Simulation summary

r2SCAN with half a core hole predicts that an O atom (neighbours Ga at 1.82 Å (which has 4 O), Ga at 1.84 Å (5 O), Zn at 2.10 Å (4 O)) in InGaZnO4 (amorphous) (defect-free, melt-quenched sample 2, broadened by 1 eV, energy scale aligned to the experimental peak of ZnO) (remark: such values missed their lab check; a learned potential made the glass) has a leading-edge position of the O K-edge XAS at σ_abs = 0.25 Mb of 532.70 eV, a centre of gravity of the oxygen K-edge X-ray absorption spectrum over 528–548 eV of 538.92 eV, a X-ray absorption peak energy Ep (O K edge, 1st of 3 peaks) of 535.2 eV, a hν at the 2nd of 3 O K-edge absorption maxima of 537.8 eV and an energy of the 3rd of 3 absorption maxima at the oxygen K edge of 539.6 eV.